Calculated properties

As on Al's site in wurtzite AlN (P63mc) (net spin 1 μB at charge +1 and 0 μB at charge 0) was studied in HSE06 (remark: one charge is never the lowest (negative U); such values missed their lab check), where its E_rel (q = +1, from the q = 0 geometry) equals 1.44 eV and its E_rel (q = 0, from the q = +1 geometry) equals 1.42 eV.

Within PBEsol at r²SCAN's lattice, the S_O–Al_Si pair in α-quartz silicon dioxide (C1 geometry, q = +3) (remark: the structure may be metastable in r2SCAN) is found to have a shortest S–O bond length at the defect of 1.575 angstrom.

Within HSE06 ΔSCF on r²SCAN+rVV10 geometries, a surface Hf atom (bonded to 3 O and 4 F, and to O of the adsorbate; 2.1 Å below the adsorbate-free surface's top heavy atom) beside intact adsorbed CoCp(CO)2 on fluorinated monoclinic HfO2(-111), with 18.3 F per nm² (coverage 0.76 per nm²) (remark: its lab check passed, but had no case like this; the surface is metastable, as it has a lower form; a bond of the surface opens; less sure, as electrons probably drifted into a level that the hole pulls down; less sure for a transition metal in a compound) is found to have a Hf 4f7/2 binding energy shift relative to the substrate peak of 0.75 eV.

Within a mean-field microkinetic model on RPBE//rev-vdW-DF2 (worse than guessing on published processes), thermal ALD of IrAl on Al/Ir-terminated IrAl(110) from Ir(Me-amd)(CO)2, then Al(N(CH3)2)3, then H2 (doses: 10 Pa for 2 s then 100 Pa for 10 s then 100 Pa for 10 s, with 5 s purges, Me-amd: N,N'-dimethylacetamidinate) (remark: this model missed its lab check; growth from the precursor alone may be false; the precursor already loosens a ligand as it lands; the model has no sink for the precursor's carbon, so any that stays limits growth; unlimited, CVD-like growth from an endless supply of gas, off the film's composition, with solid C favoured) is found to have a net growth per cycle (GPC) of Al at 400 °C of 0.0094 atoms/nm².

Within RPBE//rev-vdW-DF2, CH3OH* dissociating to CH2OH* + H* on Ru(10-15) at 1.2 chd/nm² (1.69 nm² cell, chd: 1,3-cyclohexadiene) (remark: not checked against measurements) is found to have a reaction energy E_rxn, non-interacting separate adsorbates of -0.17 eV.

Within r²SCAN+rVV10, the 6-cation-layer unsupported (101) slab of anatase TiO2 (space group I41/amd) (2×1, bare, 1 Ce for Ti per cell (39 Å²), dopants in the cation layer just beneath the outermost one) (remark: not checked against measurements) is found to have a mean bond-vector displacement upon doping in cation plane 1 from the face nearest the dopants of 0.04 angstrom, a mean bond-vector displacement upon doping in cation plane 2 from the face nearest the dopants of 0.21 angstrom, a mean bond-vector displacement upon doping in cation plane 3 from the face nearest the dopants of 0.09 angstrom, a mean bond-vector displacement upon doping in cation plane 4 from the face nearest the dopants of 0.03 angstrom, a mean bond-vector displacement upon doping in cation plane 5 from the face nearest the dopants of 0.01 angstrom and a mean bond-vector displacement upon doping in cation plane 6 from the face nearest the dopants of 0.01 angstrom.

Re at the Sn position in zinc orthostannate (P4122) was studied in r²SCAN with HSE06 band edges, where its highest thermodynamically stable charge state equals 3 e and its lower end of the stable charge-state range equals 0.00 e.

Within RPBE, N on S's site next to Ti on Mo's site in 2H-MoS2 (P63/mmc) (2H polytype, at the measured lattice, charge -1, Cs symmetry) is found to have a length of the defect's N-Ti bond of 1.977 angstrom.

The Ge_Ga–Fe_Ga pair in beta-gallium(III) oxide (charge +1, spin 5/2, on the Ga site with 4 O at a mean 1.84 Å and the Ga site with 6 O at a mean 2.00 Å, about C1 symmetry, nucleus: Ge with 4 O at 1.75 to 1.77 Å, part of the defect, 3.51 Å from the atom with the most spin) was studied in PBEsol on HSE06 geometries, where its ∫(ρ↑ − ρ↓) dV over the atom's Voronoi cell equals 0.004 electrons.

Within r²SCAN+rVV10 on rescaled rev-vdW-DF2 geometries, Ag_Si in tetragonal MoSi2(110) (Mo/Si termination, site depth 2.3 Å) (remark: the same calculation in rev-vdW-DF2 missed its lab check on pure metals; reference state: run without spin, though it may be magnetic) is found to have an impurity segregation energy, E(this site) − E(same site type 4.5 Å deep) of 0.03 eV.

Within LAK on r²SCAN geometries, an O atom (bonded to 2 In and 2 Ga; 3.99 Å from the defect) at interstitial H (charge -1; as a hydroxyl; nearest metals Ga at 2.3 Å, Ga at 2.5 Å, Ga at 2.5 Å, Ga at 2.6 Å and In at 3.0 Å) in indium gallium oxide (amorphous, 1 In per 2 Ga) (remark: such values missed their lab check; a learned potential made the glass; metals trap two of the electrons, and in HSE06 such forms are almost never as stable as charge +1; includes a lasting rearrangement of the glass; the sign means little, as η is near 1) is found to have a ¹⁷O quadrupolar coupling constant C_Q of -1.16 MHz.

Within r²SCAN+rVV10//rev-vdW-DF2, C2H5 overlayer on RuAl(110) with both Al and Ru exposed (simulation cell of 1.01 nm² in the surface plane) (remark: not checked against measurements; a forced packing, past saturation; the slab's lower magnetic state isn't used) is found to have a mean reaction energy per adsorbate for forming the adlayer from CH4(g) and H2(g), at 9.9 nm⁻² of 2.00 eV.

a near-interface Ga dangling bond (three N neighbours) with an extra F, Si3N4 on GaN(1-100) (in the GaN, 0.6 Å away from interface 1) was studied in HSE06 (remark: one site in one model; the passivant also bonds to other atoms), where its integrated spin density in charge state +2 equals 0.00 μB, its minimum bond length at the F atom (F–Si bond), charge state +2 equals 1.836 angstrom and its IAO-based partial atomic charge on F at total charge +2 equals -0.47 e.

Within rev-vdW-DF2 with HSE06 band edges, Sc_Al in ordered AlSb0.5As0.5 (P-4m2) (ordered compound, μ_i set to the pure elements) (remark: not checked against measurements) is found to have a formation energy with the Fermi level at midgap of -0.24 eV and a q minimizing the formation energy E_f(q) at E_F = E_g/2 above the VBM of 0.00 e.

Within ωB97M-V/SMD//B3LYP-D4, the Si(OSiH3)(OH)2-OH + 2 HF reaction (aqueous, Si-O cleavage, SiO2 cluster model) (microsolvated by 3 additional H2O, c(preassociated etchant) = 1 mol/L, associative path) (remark: this method missed its lab check) is found to have a Gibbs energy of activation at 25 °C taken as the largest increase from the reactants or any preceding minimum of 57.1 kJ mol⁻¹ and a log10 k (Eyring, per bond, k in s⁻¹, 25 °C, 1 M preassociated etchant) of 2.8.

Within rev-vdW-DF2, the reaction Ni(tmeda)Cl2* + Al(N(CH3)2)2* → Ni(tmeda)Cl* + Al(N(CH3)2)2Cl* on Al-terminated NiAl(100) (tmeda: tetramethylethylenediamine) (remark: this method missed its lab check; the barrier may be far too high, as the path may not begin at the reactant's lowest pose) is found to have an activation barrier with respect to the separately adsorbed reactants of 1.31 eV.

2D α-In2Se3-like GaInSe2Te with the bottom-to-top atomic sequence Se-Ga-Te-In-Se (a polar AbBaC stacking with its lattice relaxed independently, compared with the polar form whose tetrahedral metal is at the bottom) was studied in r²SCAN+rVV10 (remark: not checked against measurements; rough, as the gap is nearly or fully closed; the gap closes away from the polar form, so it's sensitive to the k-mesh), where its relative energy with respect to the polar structure equals -3.69 meV per 5-atom cell.

Ru_Ti in tetragonal STO (charge 0, spin 1, about C1 symmetry, nucleus: Sr with 12 O at 2.65 to 2.87 Å, 3.39 Å from the atom with the most spin) was studied in HSE06 (remark: some of the distortion may be the host's own; the sign means little, as η is near 1), where its C_Q(⁸⁷Sr) equals 2.99 MHz and its EFG asymmetry (V_xx − V_yy)/V_zz equals 0.91.

An O atom (neighbours Zn at 1.89 Å (which has 4 O), In at 2.16 Å (6 O), In at 2.21 Å (6 O)) in indium zinc oxide (amorphous, 2 In per 1 Zn) (quenched structure 6, no defects, broadening of 1 eV, energy axis shifted so the ZnO peak matches experiment) was studied in r²SCAN with a full core hole (remark: not checked against measurements; a learned potential made the glass), where its σ_peak (O K-edge absorption, 1st of 3 peaks) equals 1.07 Mb, its oxygen K-edge photoabsorption cross section at peak 2 of 3 equals 0.56 Mb and its absolute height of the 3rd of 3 oxygen K-edge absorption peaks equals 0.59 Mb.

Pbcn-phase Hf0.5Zr0.5O2 with Ba and Ta substituting 3.12% and 6.25% of the cations, respectively (unstressed, disorder represented by a single Zr15Hf14Ta2BaO64 quasirandom cell) was studied in HSE06 on r²SCAN+rVV10 geometries (remark: not checked against measurements), where its ΔE_HOMO relative to the polar Pca2_1 phase, aligned at the anions equals -0.36 eV and its anion-aligned conduction band edge, with the polar Pca21 phase's conduction band edge as zero equals 0.28 eV.

S on C's site next to vanadium (V, which isn't a vacancy) on Si's site in 4H-SiC (P63mc) (4H polytype, charge +2, spin 1/2, on the quasi-cubic site of C and the quasi-cubic site of Si, about Cs symmetry, nucleus: Si with 4 C at 1.86 to 1.93 Å, 2.67 Å from the atom with the most spin, mean of 2 alike) was studied in HSE06, where its ∫(ρ↑ − ρ↓) dV over the atom's Voronoi cell equals 0.012 electrons, its s-projected spin magnetization within the atom's PAW sphere equals 0.003 electrons, its p-projected spin magnetization within the atom's PAW sphere equals 0.001 electrons and its N_d↑ − N_d↓ in the atom's PAW sphere equals 0.005 electrons.

the reaction Ti(NH2)Cp2* → TiCp2* + NH2* on N/Ti-terminated TiN(100) was studied in harmonic transition-state theory on RPBE//rev-vdW-DF2, where its decadic logarithm of the forward rate coefficient in s⁻¹ at 200 °C equals -2.3, its decadic logarithm of the forward rate coefficient in s⁻¹ at 300 °C equals 0.4, its decadic logarithm of the forward rate coefficient in s⁻¹ at 400 °C equals 2.4 and its log10(k_rev/s⁻¹) at 300 °C, per site at unit coverages equals 8.2.

An ordered monolayer of the phosphonic acid C10H6F17O3P (R-PO(OH)2 → RPO3H* + H*, R = 1H,1H,2H,2H-perfluorodecyl, H* on a surface anion) on uncoated MgO(100) substrate (surface density 3.79 molecules per nm², 2 in each cell) was studied in rev-vdW-DF2 (remark: not checked against measurements; protons moved, so the layer isn't quite the equation's product; the molecules pull a cation off the surface, and may etch it), where its ΔE_rxn per molecule (vs uncoated surface + gas, negative if favourable) equals -3.10 eV and its ΔE_rxn per unit area (vs uncoated surface + gas, negative if exothermic) equals -11.7 eV/nm².

Pt_Si in ZrSi2 (zirconium disilicide) (Cmcm) (most favorable crystallographically distinct site) was studied in r2SCAN (remark: not checked against measurements), where its dissolution energy of Pt with elemental bulk Pt and Si as reference states equals -1.09 eV.

Within r²SCAN+rVV10, 5-atom niobium cluster on the (110) surface of tantalum (lowest-energy structure lying parallel to the surface) is found to have a shortest Nb-Nb internuclear distance in the cluster of 2.64 angstrom, a d_min to surface Ta of 2.59 angstrom, an overall charge state of the cluster from Bader charge analysis of -0.35 e, a Σm_Hirshfeld over the cluster atoms (spin only) of 0.0 μB and a metal–support adhesion energy of the whole cluster, with the free cluster held in its adsorbed shape (positive if bound) of 20.32 eV.

Within transition-state theory with Eckart tunneling on ωB97M-V//ωB97X-D3(BJ), the gas-phase abstraction Co(EtCp)2 + CH3 → Co(cyclo[C(CHCH3)CHCHCHCH])(EtCp) + CH4 (remark: not checked against measurements) is found to have a log10 k_HPL at 100 °C (k in cm³/molecule/s) of -16.9, a log10 k_HPL at 200 °C (k in cm³/molecule/s) of -16.2, a log10 k_HPL at 300 °C (k in cm³/molecule/s) of -15.6 and a log10 k_HPL at 400 °C (k in cm³/molecule/s) of -15.2.

Within HSE06 on r²SCAN geometries, an extra W atom in organosilicate glass (SiCOH) with one methyl group to each Si (charge +1, mean over cells) (remark: not checked against measurements; the glass is a bond-switching model; a saddle is unconfirmed; a lower path may be missing) is found to have an energy barrier to migrate 10 Å from the most stable site of 5.18 eV.

the bond-breaking step CH3N(CH3)CHC(CH3)O* → N(CH3)2* + CH3C(CH)O* on η2-CuAl(001) (b < c < a) terminated in Al/Cu was studied in harmonic transition-state theory on r²SCAN+rVV10//rev-vdW-DF2 (remark: the same calculation in rev-vdW-DF2 missed its lab check on barriers), where its decadic logarithm of the forward rate coefficient in s⁻¹ at 200 °C equals 6.6, its decadic logarithm of the forward rate coefficient in s⁻¹ at 300 °C equals 7.8, its decadic logarithm of the forward rate coefficient in s⁻¹ at 400 °C equals 8.7 and its log10(k_rev/s⁻¹) at 300 °C, per site at unit coverages equals 1.4.

the reaction Ir(cod)(Cp)* + O* → Ir(cyclo[CCH2CH2CHCHCH2CH2CH])(Cp)* + OH* on Ir(111) precovered with 7.4 O per nm² (1.61 nm² cell, cod: 1,5-cyclooctadiene) was studied in harmonic transition-state theory on optB88-vdW//rev-vdW-DF2 (remark: the same calculation in rev-vdW-DF2 missed its lab check on clean surfaces' barriers; the barrier may be too high, as the path starts above the reactants' lowest state; may be too fast, as any rise to the separated fragments isn't counted), where its log10 of the forward rate coefficient in s⁻¹ per surface site at 200 °C, for unit coverages of the reactants equals -0.3, its log10 of the forward rate coefficient in s⁻¹ per surface site at 300 °C, for unit coverages of the reactants equals 2.2 and its log10 of the forward rate coefficient in s⁻¹ per surface site at 400 °C, for unit coverages of the reactants equals 4.0.

gaseous SiCl3 (name: silicon trichloride) was studied in G0W0@ωB97X-D3(BJ)//ωB97X-D3(BJ) (remark: not checked against measurements), where its binding energy of the occupied level numbered 7 from the HOMO, degenerate sets counted once equals 14.9 eV, its binding energy of the occupied level numbered 8 from the HOMO, degenerate sets counted once equals 17.5 eV, its binding energy of the occupied level numbered 9 from the HOMO, degenerate sets counted once equals 18.0 eV, its binding energy of the occupied level numbered 10 from the HOMO, degenerate sets counted once equals 25.7 eV and its binding energy of the occupied level numbered 11 from the HOMO, degenerate sets counted once equals 26.7 eV.

Within HSE06, Sr_Al in ordered Ga0.875Al0.125As (F-43m) (ordered alloy) is found to have a shortest Sr–As separation, defect charge 0 of 2.79 angstrom, a distance of the Sr atom from the lattice site, charge 0 of 0.82 angstrom, a shortest Sr–As separation, defect charge -1 of 2.85 angstrom and a distance of the Sr atom from the lattice site, charge -1 of 0.82 angstrom.

An O atom (neighbours Zn at 1.91 Å (which has 4 O), Zn at 1.93 Å (4 O), Zn at 2.02 Å (4 O), Zn at 2.03 Å (4 O)) in gallium zinc oxide (amorphous, 1 Ga per 2 Zn) (quenched structure 7, no defects, broadening of 1 eV, energy axis shifted so the ZnO peak matches experiment) was studied in r²SCAN with a full core hole (remark: not checked against measurements; a learned potential made the glass), where its cross-section at the top of the only O K-edge NEXAFS peak equals 1.28 Mb.